crystal	space group	case	theory	remark	result
ZnInGaO4	R3m	Sb on Ga's site	HSE06	-	nearest-neighbour Sb–O distance, charge state +2 1.91 Å; Sb off-site displacement, q = +2 0.01 Å; nearest-neighbour Sb–O distance, charge state 0 2.09 Å; Sb off-site displacement, q = 0 0.06 Å
cuprite cuprous oxide	-	antimony at the copper position	DD-RSH-CAM	this charge state isn't settled	nearest-neighbour Sb–O distance, charge state +1 2.21 Å; Sb off-site displacement, q = +1 0.01 Å; nearest-neighbour Sb–O distance, charge state 0 2.24 Å; Sb off-site displacement, q = 0 0.00 Å
Zn2SnO4	P4122	Sb on Sn's site	DD-RSH-CAM	-	nearest-neighbour Sb–O distance, charge state +1 1.95 Å; Sb off-site displacement, q = +1 0.02 Å
tetragonal barium titanate	P4mm, no. 99	antimony at the barium position	HSE06	the perfect host is probably unstable at 0 K; this charge state isn't settled	nearest-neighbour Sb–O distance, charge state +3 1.97 Å; Sb off-site displacement, q = +3 0.97 Å; nearest-neighbour Sb–O distance, charge state +1 2.11 Å; Sb off-site displacement, q = +1 0.76 Å